Computed values

- amorphous Ga2O3, O atom (bonded to 3 Ga; 3.36 Å from the defect) at interstitial H (charge +1; as a hydroxyl; nearest metals Ga at 2.5 Å, Ga at 2.5 Å, Ga at 2.8 Å, Ga at 2.9 Å and Ga at 3.2 Å): HSE06 on r2SCAN geometries (remark: such values missed their lab check; a learned potential made the glass; includes a lasting rearrangement of the glass) quadrupole coupling C_Q of ¹⁷O 6.72 MHz
- hydrogen-covered (11-20) surface of 4H-SiC, reaction Al(CH3)3(g) + H* → Al(CH3)2* + CH4(g) (exchange with a surface group; the two bonds swap partners) at a surface Si atom, computational cell spanning 1.07 nm^2: rev-vdW-DF2//r2SCAN+rVV10 (remark: not checked against measurements) adsorption energy before reaction (negative if bound) -0.63 eV, reaction energy (from the separated reactants to the separated products) -0.25 eV, reaction energy (from the separated reactants to the adsorbed products, before desorption) -0.42 eV, desorption energy of the gaseous product 0.17 eV
- oxygen vacancy in amorphous In–Zn–O (In:Zn = 1:2), model 5 (156 atoms/cell): HSE06 (relaxed in HSE06) + transition-state theory with r2SCAN prefactors (remark: a learned potential made the glass; not checked against measurements; corrected for the glass's own relaxation) log10 of the defect's diffusivity in cm²/s (charge +2, at 100 °C) -19.7, log10 of the defect's diffusivity in cm²/s (charge +2, at 200 °C) -15.5, log10 of the defect's diffusivity in cm²/s (charge +2, at 300 °C) -12.8, log10 of the defect's diffusivity in cm²/s (charge +2, at 400 °C) -10.9
- bixbyite Y2O3, germanium on the yttrium site (Ge(Y)), Y site, CN = 6 (O), d_avg = 2.28 Å, M = 0 μB (q = +1), 1 μB (q = 0): r2SCAN meta-GGA (remark: one charge is never the lowest (negative U); the carrier changes its orbital on the way; one vibration describes it poorly; from an extrapolated curve; such barriers missed their lab check, and real ones can be far lower) classical capture barrier from the configuration-coordinate curves (electron capture at charge +1) 0.05 eV, Marcus capture barrier (electron capture at charge +1) 0.06 eV